Task: estimate the r2SCAN meta-GGA result for tetragonal NiRh2Zn3 in P4/mmm.
Answer: phonon-limited resistivity at 300 K 5.7 μΩ cm

Task: estimate the DFT (PBEsol) result for rhombohedral Ca2Pt3Sn in R-3m.
Answer: phonon-limited resistivity at 300 K 15.4 μΩ cm

As measured, unstrained Mg (P63/mmc) has a resistivity of 4.5 μΩ cm (298 K, 99.8% Mg).
Task: estimate the r2SCAN meta-GGA result for hcp Mg in P63/mmc (-1.2% uniaxial strain along [11-20]).
Answer: phonon-limited resistivity at 300 K 4.1 μΩ cm

Task: estimate the r2SCAN meta-GGA result for orthorhombic Ir2Ru in Cmcm.
Answer: phonon-limited resistivity at 300 K 10.7 μΩ cm

Task: estimate the r2SCAN meta-GGA result for tetragonal GaInMg5 in P4/mmm.
Answer: phonon-limited resistivity at 300 K 8.6 μΩ cm

Task: estimate the DFT (PBEsol) result for hexagonal Ag2Al3La in P6/mmm (at the lattice parameters of LaPd2Al3).
Answer: phonon-limited resistivity at 300 K 16.3 μΩ cm

Task: estimate the DFT (PBEsol) result for Ta4Nb2C3 in P3m1.
Answer: phonon-limited resistivity at 300 K 19.0 μΩ cm

Task: estimate the r2SCAN meta-GGA result for tetragonal Cu2LaP2 in I4/mmm.
Answer: phonon-limited resistivity at 300 K 30.9 μΩ cm

Task: estimate the DFT (PBEsol) result for tetragonal Ru3Si in P4/mmm.
Answer: phonon-limited resistivity at 300 K 18.4 μΩ cm

Task: estimate the DFT (PBEsol) result for monoclinic Ge2Si2TiW in C2.
Answer: phonon-limited resistivity at 300 K 42.2 μΩ cm

Task: estimate the r2SCAN meta-GGA result for WIr3O8 in R-3.
Answer: phonon-limited resistivity at 300 K 30.9 μΩ cm

Task: estimate the r2SCAN meta-GGA result for rhombohedral MgSi2 in R-3m.
Answer: phonon-limited resistivity at 300 K 32.5 μΩ cm